Calculated properties

Crystal & Space group & Functional & Remark & Result \\
\hline
ordered MnAl₀.₅In₀.₅ & #123 & SevenNet-0 (machine-learned potential) & - & arithmetic mean of the Voigt and Reuss shear moduli 28.65 GPa; Young's modulus (Voigt–Reuss–Hill average) 74.85 GPa; C11 95.85 GPa; C12 32.01 GPa; C13 61.42 GPa; C33 83.76 GPa \\
GaNiW & #65 & SevenNet-l3i5 (machine-learned potential) & doubtful: it relaxed to a cell whose proportions differ from the given one's by over 8% & arithmetic mean of the Voigt and Reuss shear moduli 47.82 GPa; Young's modulus (Voigt–Reuss–Hill average) 133.0 GPa; Voigt-Reuss-Hill Poisson ratio ν_VRH 0.390; polycrystalline longitudinal sound velocity 4.600 km s⁻¹; polycrystalline transverse sound velocity 1.951 km s⁻¹; elastic Debye temperature θ_D 274.1 K \\